formula	space group	system	functional	remark	enthalpy relative to the R-3c structure [meV/atom]
Y2O3	R3m	at 2 GPa	optB88-vdW	doubtful: it includes the strain energy of another functional's geometry	98.22
LiNbO3	R3c	at 12 GPa	GGA-PBE	doubtful: it includes the strain energy of another functional's geometry	-38.86
LiNbS3	C2/m	at 16 GPa	PET-OMAD-S (machine-learned potential)	-	-217.3
YAlO3	I4/mcm	at 2 GPa	PET-OMat-S (machine-learned potential)	-	21.73